Computed values

Formula & Case & Method & Remark & 298 K enthalpy referenced to the isolated reactants [kJ/mol] \\
\hline
product complex for the gas-phase ligand-exchange reaction Ga(CH3)3 + AlI3 → Ga(CH3)2I + Al(CH3)I2 & singlet & r2SCAN-D4//ωB97X-D3(BJ) & not checked against measurements & -131.2 \\
an intermediate of the gas-phase ligand exchange IrF6 + Al(C2H5)3 → Ir(C2H5)F5 + Al(C2H5)2F & quartet, whose only reacting bonds are the old Ir-F and the new Al-F & PW6B95-D3(BJ)//ωB97X-D3(BJ) & not checked against measurements; strong spin-orbit coupling is left out & -350.0 \\
intermediate minimum on the potential energy surface for the gas-phase ligand exchange Ni(CH2CHCH2)2 + AlCl3 → Ni(CH2CHCH2)Cl + Al(CH2CHCH2)Cl2 & singlet, with both the old and the new bonds & PBE0-D3(BJ)//ωB97X-D3(BJ) & not checked against measurements & -111.5 \\
product complex for the gas-phase ligand-exchange reaction In(CH3)3 + Zn(C2H5)2 → In(C2H5)(CH3)2 + Zn(C2H5)(CH3) & singlet & PBE0-D3(BJ)//ωB97X-D3(BJ) & not checked against measurements & -29.7 \\
pre-reaction complex for the gas-phase reaction MoO2Br2 + SiH3OH → MoO(OSiH3)(OH)Br2 & singlet; second reactant: a molecular model of a lone silanol, in its smallest model; surface modeled: silica & PBE0-D3(BJ)//ωB97X-D3(BJ) & not checked against measurements & -29.2 \\
intermediate minimum on the potential energy surface for the gas-phase ligand exchange Rh(CH2CHCH2)3 + BH3 → RhH(CH2CHCH2)2 + BH2CH2CHCH2 & singlet, with both the old and the new bonds & PW6B95-D3(BJ)//ωB97X-D3(BJ) & not checked against measurements & -108.2 \\
intermediate minimum on the potential energy surface for the gas-phase ligand exchange MoO2Br2 + AlCl3 → MoO2BrCl + AlBrCl2 & singlet, with both the old and the new bonds & r2SCAN-D4//ωB97X-D3(BJ) & not checked against measurements & -40.5 \\
the product complex of the gas-phase reaction Hf(CH3CH2NCH3)4 + SiH3OH → Hf(CH3CH2NCH3)3(OSiH3) + CH3CH2NHCH3 & singlet; second reactant: a molecular model of a lone silanol, in its smallest model; surface modeled: silica & ωB97M-V//ωB97X-D3(BJ) & not checked against measurements & -157.4 \\
reactant complex of the gas-phase oxidative addition Ru(C2H5)Cp(CO) + NH3 → RuH(C2H5)(NH2)Cp(CO) & singlet & ωB97M-V//ωB97X-D3(BJ) & not checked against measurements & -52.1 \\
intermediate of the gas-phase oxidative addition Ir(EtCp) + CH4 → IrH(EtCp)(CH3) & triplet, with both the old and the new bonds & PW6B95-D3(BJ)//ωB97X-D3(BJ) & not checked against measurements; strong spin-orbit coupling is left out & -71.4 \\
product complex of the gas-phase reaction Si(CH3)2(N(CH3)2)2 + Si(O)(OSiH3)3 → Si(CH2)(CH3)(N(CH3)2)2 + Si(OH)(OSiH3)3 & doublet; second reactant: a molecular model of a non-bridging oxygen, which is an Si-O radical; surface modeled: silica & PBE0-D3(BJ)//ωB97X-D3(BJ) & not checked against measurements & -138.4 \\
the reactant complex of the gas-phase abstraction ZrCl4 + CH3 → ZrCl3 + CH3Cl & doublet & PW6B95-D3(BJ)//ωB97X-D3(BJ) & not checked against measurements & -19.6 \\
pre-reactive complex for the protonolysis reaction MoO2I2 + CH3OH → MoO2(CH3O)I + HI in the gas phase & singlet & ωB97M-V//ωB97X-D3(BJ) & not checked against measurements & -45.5 \\
the product complex of the gas-phase reaction MoCl5 + SiH(NH2)3 → MoHCl4 + SiCl(NH2)3 & doublet; second reactant: a molecular model of a hydride on nitride; surface modeled: silicon nitride & PBE0-D3(BJ)//ωB97X-D3(BJ) & not checked against measurements & -147.1 \\
intermediate of the gas-phase reaction Si(CH3)2(N(CH3)2)2 + Si(NH2)4 → Si(CH3)2(NH2)(N(CH3)2) + Si(NH2)3(N(CH3)2) & singlet, with both the old and the new bonds; second reactant: a molecular model of an amino group; surface modeled: silicon nitride & ωB97M-V//ωB97X-D3(BJ) & not checked against measurements & 98.3 \\
pre-reactive complex for the protonolysis reaction CuCl + CH3OH → Cu(CH3O) + HCl in the gas phase & singlet & PW6B95-D3(BJ)//ωB97X-D3(BJ) & not checked against measurements & -111.3 \\
the reactant complex of the gas-phase abstraction Ir(MeCp)(chd) + H → Ir(cyclo[C(CH2)CHCHCHCH])(chd) + H2 & doublet; chd: 1,3-cyclohexadiene & PBE0-D3(BJ)//ωB97X-D3(BJ) & not checked against measurements & 2.5 \\
pre-reactive complex in the gas-phase reaction of MoCl5 with Si(CH3)(OSiH3)3 to give Mo(CH3)Cl4 and SiCl(OSiH3)3 & doublet; second reactant: a molecular model of a methyl; surface modeled: a low-k organosilicate & ωB97M-V//ωB97X-D3(BJ) & not checked against measurements & -40.5 \\
the reactant complex of the gas-phase oxidative addition IrH(CO)3 + NH3 → IrH2(NH2)(CO)3 & singlet & ωB97M-V//ωB97X-D3(BJ) & not checked against measurements & -36.8 \\
reactant complex of the gas-phase oxidative addition Rh(C2H4)Cp + NH3 → RhH(C2H4)(NH2)Cp & singlet & PBE0-D3(BJ)//ωB97X-D3(BJ) & not checked against measurements & -106.9 \\
reactant adduct in the vapor-phase ligand-exchange step RhCl(CO)2 + SiH(CH3)3 → RhH(CO)2 + SiCl(CH3)3 & singlet & ωB97M-V//ωB97X-D3(BJ) & not checked against measurements & -99.8 \\
the product complex of the gas-phase ligand exchange SiBr4 + Al(CH3)3 → SiBr3CH3 + Al(CH3)2Br & singlet & PBE0-D3(BJ)//ωB97X-D3(BJ) & not checked against measurements & -145.1 \\
reactant complex of the gas-phase abstraction Ru(CH3)Cp(CO)2 + H → Ru(CH2)Cp(CO)2 + H2 & doublet & ωB97M-V//ωB97X-D3(BJ) & not checked against measurements & 0.9 \\
intermediate minimum on the potential energy surface for the gas-phase ligand exchange MoOF4 + AlH(CH3)2 → MoH(O)F3 + Al(CH3)2F & singlet, with both the old and the new bonds & PBE0-D3(BJ)//ωB97X-D3(BJ) (ωB97X-V for some structures) & not checked against measurements & -141.6 \\